Within ωB97M-V//r²SCAN+rVV10, the etch step (*Si)2(*SiH)Si(OH) + H2O(g) + H2O(g) → (*Si)(*SiH)Si(OH)2 + *SiH + H2O(g) (H2O breaking the Si-Si back bond, with a second H2O as the proton's relay) on Si(100)-(2×1), with one H on each dimer atom (1.18 nm² cell) (remark: not checked against measurements) is found to have an E_ads of both molecules together before reaction (negative if bound) of -0.93 eV, an overall reaction energy, separated reactants to separated products of -0.41 eV, a reaction energy ΔE = E(separated products) − E(separated reactants), best site found of -0.46 eV, an E(adsorbed products) − E(separated reactants) of -0.83 eV and a product desorption energy of 0.42 eV.

Within hybrid DFT (HSE06), tetragonal (P42/nmc) ZrO2 with S on 6.25% of the anion sites (fully relaxed Zr32O60S4 supercell) (remark: the same calculation in r2SCAN+rVV10 missed its lab check; the tetragonal cell is distorted, and is tetragonal only on average) is found to have an average clamped static dielectric constant of 33.4, a minimum principal value of the static relative permittivity tensor at fixed strain of 20.6, an intermediate principal low-frequency dielectric constant at constant strain, ionic plus electronic of 34.3 and a largest principal static dielectric constant at fixed strain of 45.2.

An O atom (neighbours Ga at 1.85 Å (which has 5 O), Zn at 1.97 Å (5 O), Zn at 1.98 Å (5 O); 2.31 Å from the defect) with the most spin in its sphere at interstitial H (charge 0; as H on metal; nearest metals Zn at 1.8 Å, Zn at 1.8 Å, Zn at 2.8 Å, Ga at 3.1 Å and Ga at 3.1 Å) in low-density non-crystalline InGaZnO4 (mass density 5.53 g/cm³) was studied in LAK on r²SCAN geometries (remark: a learned potential made the glass; the structure isn't a minimum in HSE06; this form is never the stable one in HSE06), where its s-like net spin within the atom's PAW radius equals 0.006 electrons and its α minus β p-electron population in the atom's PAW sphere equals 0.209 electrons.

the reaction CNH2* → CNH* + H* on Si-terminated Mo3Si(110) was studied in r²SCAN+rVV10//rev-vdW-DF2 (remark: the same calculation in rev-vdW-DF2 missed its lab check), where its activation energy from the adsorbed reactant equals 1.19 eV.

Within rev-vdW-DF2, CHCHCHCHCHC adsorbed on Si-terminated tetragonal MoSi2(112) is found to have a total net Bader charge summed over the adsorbate atoms of -2.30 e, a ΔΦ upon adsorption (1 adsorbate per 1.24 nm²) of -0.35 eV and a top harmonic vibrational frequency of the adsorbed species of 3067 cm^-1.

Within hybrid DFT (HSE06), an N vacancy near the interface of Si4O5N2 on Si(001) (4.1 Å into the amorphous Si4O5N2 from interface 1, at a site bonded to 3 Si) (remark: one site in one model; a metastable level; the defect moves or rebonds away from this site; this method missed its lab check) is found to have an energy of the 0/-1 charge transition level above the valence-band maximum of silicon of 0.73 eV, a separation of the Si conduction-band bottom from the 0/-1 charge-state transition level, E_CBM − ε of 0.39 eV, a 0/-1 CTL referenced to the VBM of amorphous Si4O5N2 of 3.10 eV and a depth of the (0/-1) defect level below the conduction band edge of amorphous Si4O5N2 of 2.90 eV.

An ordered monolayer of the phosphonic acid C4H11O3P (R-PO(OH)2 → RPO3H* + ½ H2, R = butyl) on bare (111)-oriented copper surface (5.21 molecules/nm², 2 per cell) was studied in optB88-vdW on rev-vdW-DF2 geometries (remark: this kind of calculation missed its lab check; such changes were mostly too negative; noisy by about 0.05 eV), where its Φ_coated − Φ_uncoated equals -1.03 eV.

the gas-phase addition WOCl4 + SiH4 → W(SiH3)(OH)Cl4 was studied in ωB97X-D3(BJ) (remark: a species has a lower, rearranged form), where its product H-Si distance for the bond that was broken equals 4.30 Å, its Mayer bond order between the formerly bonded H and Si atoms in the product equals 0.00, its length of the newly formed W–Si bond in the product equals 2.53 Å, its Mayer bond order of the product's new tungsten–silicon bond equals 0.84, its length of the newly formed H–O bond in the product equals 0.98 Å and its Mayer bond order of the product's new hydrogen–oxygen bond equals 0.91.

Within RPBE on r²SCAN+rVV10 geometries, Zn adatom on substrate-free graphene with a nanopore of four missing atoms (one C and its three nearest neighbours) (remark: not checked against measurements; a lower path may be missing) is found to have an energy barrier for passing through the monolayer from the landing site of 1.71 eV.

An In atom (neighbours O at 2.10, 2.12, 2.18, 2.20, 2.26 and 2.38 Å; nearest metal Ga at 2.95 Å; 4.54 Å from the defect) at an O vacancy holding one H (charge 0; as H on metal; the missing O was bonded to 3 Ga; nearest metals Ga at 1.7 Å, Ga at 1.8 Å, Ga at 2.2 Å, Ga at 3.4 Å and Ga at 3.5 Å) in amorphous In-Ga oxide (In:Ga = 1:5) was studied in HSE06 on r²SCAN geometries (remark: a learned potential made the glass; it may ionize in a larger cell; this form is never the stable one in HSE06), where its s-like net spin within the atom's PAW radius equals 0.003 electrons, its α minus β p-electron population in the atom's PAW sphere equals 0.001 electrons and its net spin of d character in the atom's projector augmented-wave sphere equals 0.000 electrons.

Within DFT (r2SCAN), O at the Ru(0001)/Ta-terminated WC-type TaN(0001) coincidence interface (interfacial solute density of one atom per 1.01 nm², 16:13 surface cells in coincidence at 13.9°, TaN side strained by 2.2% and 2.2%) (remark: not checked against measurements; an idealized interface, with no sites tried inside the TaN; the host has moments that may be an artifact; the conductor would break within itself first) is found to have a surface segregation energy of an interstitial solute from bulk Ru onto the TaN fracture surface (< 0 when bound) of -6.94 eV.

An O atom (bonded to 1 Si at 1.67 Å and 2 Zr at 2.18 Å; 0.6 Å into the amorphous Hf0.5Zr0.5O2 from the interface) in a stack of amorphous Hf0.5Zr0.5O2/amorphous SiO2 heterostructure was studied in hybrid DFT (HSE06) (remark: one small model of the interface), where its IAO partial charge on O in the ground state equals -0.87 e.